Q: What does r2SCAN+rVV10 give for tetragonal P42/nmc ZrO2 with Ba and Nb substituting 3.12% and 6.25% of the cations, respectively (0 GPa, Zr29Nb2BaO64 quasirandom supercell, single configuration)?
A: The average bond length of Nb is 1.942 angstrom.